compound	space group	case	functional	remark	result
gaseous Ir(NMe2)	-	name: (dimethylamido)iridium	PBE0-D3(BJ)//ωB97X-D3(BJ)	not checked against measurements	vertical ionization energy 7.30 eV; vertical electron affinity 0.73 eV; adiabatic electron affinity 0.84 eV; anion vertical detachment energy 1.02 eV
TiCl4(ads) on freestanding ML-MoSe2	-	molecular adsorbate, areal density 0.66 nm⁻²	r²SCAN+rVV10	-	net Bader charge on the adsorbate -0.03 e; vacuum level shift on adsorption 0.01 eV
gas-phase reaction AsH2(NH2) → AsH + NH3	-	-	r²SCAN-D4//PBE0-D3(BJ)	not checked against measurements	reaction enthalpy at 298 K 110.6 kJ/mol
bare Cu(111) surface relative to amorphous SiO2 with 4.1 OH nm⁻²	-	initial uptake of HfI4 after the inhibitor acetylacetone (enol) (100 Pa; a full layer wherever it stays), 10 Pa precursor partial pressure	transition-state theory on rev-vdW-DF2//r²SCAN+rVV10 (no better than guessing on published processes)	this method missed its lab check on sticking probabilities; first steps on ideal surfaces, not a film's selectivity; one patch of a glass that a learned potential made; the reference surface relaxed to a lower form; the slab has a lower form; this approach missed its lab check on selectivity; uptake on Cu(111) is rough	log10 of the uptake rate on Cu(111) over that on SiO2 (150 °C) 0.0; log10 of the uptake rate on Cu(111) over that on SiO2 (250 °C) 0.0; log10 of the uptake rate on Cu(111) over that on SiO2 (350 °C) -0.8
Pca21 Sr:HfO2 (6.25% Sr on the cation sublattice, 3.12% compensating V_O on the O sublattice, dopants filling adjacent (001) cation planes in sequence)	-	Hf30Sr2O62 cell at its equilibrium lattice parameters	LDA	not checked against measurements	lattice constant a 5.191 Å; lattice constant b 4.996 Å; lattice constant c 5.047 Å
hydrogen-terminated germanium (100)-(2×1) with one hydrogen atom at each end of every dimer	-	gain peak (mostly the antisymmetric deformation of CH3 bonded to N) in the infrared difference spectrum (after less before, reacting groups only, field normal to the surface, 20 cm-1 line width) of the step Ge-H* + SiMe3(NMe2) → Ge-NMe2* + SiHMe3, simulation cell of 1.3 nm²	r²SCAN+rVV10	not checked against measurements; this method's intensities are noisy on Si and Ge, and weak ones by twofold or more; the product may have lower forms	infrared intensity gained (per cell, as that of one line of the same height) 5.4 km/mol
clean Si(001)-2×1 at an in-plane strain of −1.5%	-	reaction As (adatom) + Si (top layer) → As (top layer) + Si (adatom) (incorporation of an adatom), surface supercell of 2.29 nm²	rev-vdW-DF2//r²SCAN+rVV10	not checked against measurements	incorporation energy (negative if favourable) -0.39 eV
amorphous InGaZnO4 (a-InGaZnO4)	-	Zn atom (with a share of the trapped electrons; neighbours O at 1.94, 2.14 and 2.19 Å; nearest metal In at 2.58 Å; 3.68 Å from the defect) at interstitial H (charge -1; as a hydroxyl; nearest metals Ga at 2.5 Å, Ga at 2.5 Å, Zn at 2.6 Å, Zn at 3.0 Å and In at 3.3 Å)	r²SCAN	such values missed their lab check; a learned potential made the glass; it may ionize in a larger cell; metals trap two of the electrons, and in HSE06 such forms are almost never as stable as charge +1; includes a lasting rearrangement of the glass	quadrupole coupling C_Q of ⁶⁷Zn -21.5 MHz; field-gradient asymmetry η 0.84
YSi	#63	yttrium vacancy defect	RPBE + dilute-defect thermodynamics	the same calculation in r2SCAN missed its lab check on diffusion in compounds	effective (Arrhenius) formation energy at 300 °C (stoichiometric crystal) 1.92 eV; effective (Arrhenius) formation energy at 300 °C (0.2 at.% excess Si) 0.67 eV; effective (Arrhenius) formation energy at 300 °C (0.2 at.% excess Y) 3.85 eV
α-cristobalite SiO2(101) with 4.9 F per nm²	-	etch step (*O)2SiF2 + CHF3(g) → (*O)SiF3 + *OCHF2 (CHF3 breaking the Si-O back bond; once the site has reacted with 1 HF), 1.63 nm² cell	rev-vdW-DF2//r²SCAN+rVV10	r2SCAN+rVV10 missed its lab check on barriers	activation barrier (from the adsorbed state) 2.56 eV; transition-state energy (relative to the separated reactants) 2.36 eV; reverse barrier 2.20 eV; overall barrier (largest rise from any state to a later one) 2.56 eV
splitting of a free RuO2F2 molecule into neutral RuOF2 and O fragments	-	-	ωB97M-V//ωB97X-D3(BJ)	not checked against measurements; unsure, as CCSD(T) disagrees	bond dissociation energy at 0 K 3.22 eV
gas-phase dissociation AlMeBr2⁻ → AlMeBr⁻ + Br	-	-	ωB97M-V//ωB97X-D3(BJ)	not checked against measurements	dissociation energy at 0 K 3.53 eV
gas-phase dissociative ionization e⁻ + SiMe3(Me-amd) → SiMe2(Me-amd)⁺ + CH3 + 2 e⁻	-	Me-amd: N,N'-dimethylacetamidinato	PBE0-D3(BJ)//ωB97X-D3(BJ)	not checked against measurements	thermochemical threshold energy at 0 K 7.45 eV
a 3-atom Ru cluster on bare rutile TiO2(110)	-	unreacted with the surface	PBEsol	the same calculation in r2SCAN+rVV10 missed its lab check; depends on the slab's thickness	energy of the heaped or upright form less the flat-lying form 0.60 eV
the reaction TaH* → Ta* + H* on N-terminated ε-TaN(10-11)	-	-	r²SCAN+rVV10//rev-vdW-DF2	the same calculation in rev-vdW-DF2 missed its lab check	activation barrier from the adsorbed reactant 0.73 eV
P-4m2 Si3Ge doped with 1.5×10²¹ cm⁻³ Sb (4.17% of the Si sites)	-	ordered alloy, periodic array of neutral dopants, site beside 2 Si and 2 Ge, at the undoped r2SCAN lattice, site symmetry mm2, no spin-orbit coupling	r²SCAN	not checked against measurements; another form is close in energy, and other methods may prefer it	energy of the conduction valley at 0.33 of the way from Γ to Z relative to the band edge (undoped host) 0.189 eV; change on doping in the energy of the conduction valley at 0.33 of the way from Γ to Z relative to the band edge -0.020 eV
amorphous In-Ga-O with In:Ga = 1:2	-	In atom (neighbours O at 2.09, 2.09, 2.13, 2.16 and 2.21 Å; nearest metal Ga at 3.11 Å; 3.81 Å from the defect) at an O vacancy (charge +1; the missing O was bonded to 4 In; nearest metals In at 2.2 Å, In at 2.3 Å, In at 2.3 Å, Ga at 3.3 Å and Ga at 3.6 Å)	LAK on r²SCAN geometries	not checked against measurements; a learned potential made the glass; it may ionize in a larger cell; the isotropic part lacks core polarization; this form is never the stable one in HSE06	isotropic ¹¹⁵In hyperfine coupling 100 MHz; principal ¹¹⁵In hyperfine value (smallest in size) 99.0 MHz; principal ¹¹⁵In hyperfine value (middle in size) 99.0 MHz; principal ¹¹⁵In hyperfine value (largest in size) 102 MHz
Au	Fm-3m	jump of one solute Al atom into a neighboring Au vacancy, 2.92 Å jump with fractional vector 0, 0.5, 0.5	RPBE + a wind-force scattering model	the same calculation in r2SCAN missed its lab check	electron-wind coefficient K, the wind's effective charge times the resistivity (negative if pushed along the electron flow) (current along the jump) -151 μΩ cm
α-Al2O3	-	complex of nitrogen on the oxygen site and silicon on the aluminum site, charge state 0	r²SCAN	such values missed their lab check	initial-state O 1s binding-energy shift from the perfect crystal (one atom 2.1 Å from the defect's centre) 0.28 eV; initial-state O 1s binding-energy shift from the perfect crystal (one atom 2.2 Å from the defect's centre, the lower in value of 2 sorts there) 0.37 eV; initial-state O 1s binding-energy shift from the perfect crystal (mean over 2 atoms 2.2 Å from the defect's centre, the higher in value of 2 sorts there) 0.51 eV; initial-state O 1s binding-energy shift from the perfect crystal (one atom 2.8 Å from the defect's centre, the lower in value of 2 sorts there) -0.27 eV; initial-state O 1s binding-energy shift from the perfect crystal (one atom 2.8 Å from the defect's centre, the higher in value of 2 sorts there) 0.37 eV; initial-state O 1s binding-energy shift from the perfect crystal (mean over 2 atoms 3.0 Å from the defect's centre) -0.11 eV
isolated neutral Br–W atom pair	-	best candidate found for the electronic ground state	scalar-relativistic r²SCAN	-	highest occupied orbital energy (0.35 Å apart) -2.80 eV; highest occupied orbital energy (0.4 Å apart) -3.42 eV; highest occupied orbital energy (0.45 Å apart) -4.08 eV; highest occupied orbital energy (0.5 Å apart) -3.60 eV; highest occupied orbital energy (0.6 Å apart) -3.25 eV; highest occupied orbital energy (0.7 Å apart) -3.34 eV
fluorine substituting for oxygen in amorphous indium zinc oxide with In:Zn = 5:1	-	at an O site originally bonded to Zn at 2.04 Å, In at 2.27 Å, In at 2.32 Å, In at 2.43 Å, In at 2.53 Å	DD-PBE0	a learned potential made the glass; not checked against measurements; one site in one model	transition level below conduction band (+1/-1) -0.89 eV
wurtzite ZnO	P63mc	As on Zn's site, charge +2, spin 1/2, about C3v symmetry, nucleus: O with 1 As at 1.79 Å and 3 Zn at 2.16 Å, 1.79 Å from the atom with the most spin	HSE06	this charge is never the stable one	principal ¹⁷O hyperfine value (smallest in size) -66.4 MHz; principal ¹⁷O hyperfine value (middle in size) -66.4 MHz; principal ¹⁷O hyperfine value (largest in size) -100 MHz; core-polarization part of the isotropic ¹⁷O hyperfine coupling 6.84 MHz
amorphous Si3N4 with 4.3 NH2 and 4.3 NH per nm²	-	tricarbonyl(trimethylenemethane)ruthenium adsorbed on a full inhibitor layer of dichlorodimethylsilane (bound by SiMe2Cl2 + H* → SiC2H6Cl* + HCl; 2.6 per nm²), 1.16 nm² cell, gas at 10 Pa	transition-state theory on r²SCAN+rVV10	not checked against measurements; one patch of a glass that a learned potential made; the slab has a lower form; with estimated vibrations	log10 of the equilibrium fractional coverage by the intact molecule, ignoring reactions (250 °C) -9.2
isolated neutral Zn–As atom pair	-	best candidate found for the electronic ground state	scalar-relativistic r²SCAN	-	energy of the next electron configuration found above the lowest (1.8 Å apart) 0.83 eV; energy of the next electron configuration found above the lowest (2 Å apart) 0.29 eV; energy of the next electron configuration found above the lowest (2.2 Å apart) 0.15 eV; energy of the next electron configuration found above the lowest (2.4 Å apart) 0.51 eV